PBEsol gives NbSiAs (space group P4/nmm) a phonon-limited resistivity at 300 K along the best direction of 35.01 μΩ cm, a ratio of the highest to the lowest resistivity by direction of 1.39, a phonon-limited resistivity at 77 K by Ziman's formula of 4.93 μΩ cm, a rise of the phonon-limited resistivity with temperature at 300 K of 0.38 % per K, a Drude lifetime of the electrons at 300 K of 27.8 fs and a plasma energy in PBEsol of 2.14 eV.